{"compound": "Y2Sc2As3S", "space_group": "Cmmm", "method": "WC", "remark": "doubtful: it includes the strain energy of another functional's geometry", "enthalpy of mixing ΔH_mix from the Cmmm end members Sc4As3S and Y4As3S [meV per atom]": 53.00}